crystal; symmetry; theory; volume [Å³ per atom]
NiSbAs; P21/c; DFT-PBEsol; 18.2